Simulation summary

| compound | system | theory | remark | migration barrier of the Ir vacancy (along [-101]) [eV] | migration barrier of the Ir vacancy (along [1-21]) [eV] | migration barrier of the Ir self-interstitial (along [-101]) [eV] | migration barrier of the Ir self-interstitial (along [1-21]) [eV] |
|---|---|---|---|---|---|---|---|
| Ir self-diffusion along the coincidence interface of Ir(111) with β-Si3N4(0001) | 25:3 surface unit cells, twist angle 30°, in-plane strain in Si₃N₄ of 3.2% and 3.2% | RPBE | the same calculation in r2SCAN missed its lab check; an idealized interface | 2.21 | 2.21 | 3.64 | 3.64 |